compound, space group, case, functional, calculated Eg [eV], measured
rock-salt CaS, Fm-3m, "+1.5% biaxial strain in the (001) plane, other dimensions held", GGA-PBE, 2.7, unstrained CaS (Fm-3m): band gap = 4.4 eV